low-density amorphous InGaZnO4 (5.24 g/cm³), O atom (bonded to 2 In and 2 Zn; 2.44 Å from the defect) at interstitial H (charge -1; as H on metal; nearest metals Zn at 1.8 Å, In at 1.9 Å, Zn at 2.7 Å, Ga at 2.7 Å and In at 2.8 Å) by r2SCAN meta-GGA (remark: such values missed their lab check; a learned potential made the glass; usually not the lowest form at this charge; includes a lasting rearrangement of the glass) → ¹⁷O QCC (C_Q) -1.14 MHz, EFG asymmetry parameter η 0.73